First-principles data

With PBE+D3(BJ), we obtain for TaAsCl [R3m, rhombohedral] a mean atomic volume of 19.3 Å^3/atom.
Calculations on IrCo₃ [P6̄m2, hexagonal] with PBE yield a magnetic moment of 1.24 μ_B/atom.
With LDA, we obtain for a 2D form of GeBiSbTe₄ [P2/m, monoclinic] (2 layers thick) an electron affinity of 4.44 eV.
With PBE+D4, we obtain for a (1 1 0)-oriented surface of ordered RbBr₀.₅I₀.₅ [P4/mmm, tetragonal] (d_slab = 10.6 Å) an electron affinity of 1.60 eV.